Computed values

Rh4CuZnGa2 [P4/mmm], Sn substituting for Ga (site 2 of 2), 1 in 8
functional: PET-OMAD-S (machine-learned potential)
substitution energy: 0.2 eV